Simulation summary

crystal & symmetry & case & theory & result \\
\hline
trigonal Zn3S2Te & P3m1 & - & PET-MAD-S 1.6 (machine-learned potential) & minimum optical phonon frequency ω_min at the Γ point (imaginary modes negative) 52.15 cm⁻¹ \\
rhombohedral GaSb & R-3m & - & WC & DOS within ~0.2 eV of EF 0.050 states/eV per atom \\
SrAl2C2 & P-3m1 & +0.8% biaxial strain in the (0001) plane & WC & energy relative to the unstrained structure 1.646 meV atom⁻¹; ⟨σ∥⟩ (tension positive) 2.280 GPa \\
tetragonal Ge13C & I-4m2 & -1% biaxial strain in the (001) plane & HISS & energy relative to the unstrained structure 2.263 meV atom⁻¹; ⟨σ∥⟩ (tension positive) -1.788 GPa \\